{"compound": "lithium oxide Li2O", "space_group": "Fm-3m, #225", "method": "DFT (r2SCAN)", "calculated direct gap Eg^dir [eV]": 6.21}
{"compound": "KTl2O2F3", "space_group": "Cmcm", "method": "DFT (PBE)", "formation energy from the elements [eV per atom]": -1.5}
{"compound": "ordered MoSe0.5S1.5", "space_group": "P3m1, #156", "method": "r²SCAN+D4", "formation energy from the elements [eV per atom]": -0.9}
{"compound": "Ti(HPO3)2", "space_group": "P-3m1, #164", "method": "r²SCAN+rVV10", "calculated bandgap energy [eV]": 2.9}
{"compound": "MgO: MgO with 1 B, 1 O and 2 H added, and 2 Mg removed, in charge state −1, structure d0785a", "method": "DFT (r2SCAN)", "energy relative to the starting structure [eV]": -7.67}
{"compound": "Cu3I2Cl", "space_group": "Pnma", "method": "hybrid DFT (HSE06)", "calculated bandgap energy [eV]": 2.8}
{"compound": "BP with 15% BAs, doped with 10^19 cm⁻³ Be, grown at 880 °C with anion share 1", "method": "VASP (PBEsol with hybrid band edges)", "log₁₀(p/cm⁻³)": 18.80, "log10 of the number of compensating elementary charges per cm³": 16.01, "log10 of the solubility limit in cm⁻³": 17.77, "chemical-potential supersaturation [eV]": 0.554}
{"compound": "AlSb doped to 10^19.5 cm⁻³ with zinc, grown at 700 °C in 10^−1 bar of hydrogen with the anion chemical potential a fraction 1 of the way from the anion-poor to the anion-rich limit, and subsequently annealed at 400 °C", "method": "VASP (PBEsol)", "log₁₀(p/cm⁻³)": 19.50, "log10 of the number of compensating elementary charges per cm³": 15.75, "log10 of the solubility limit in cm⁻³": 20.53, "chemical-potential supersaturation [eV]": -0.490}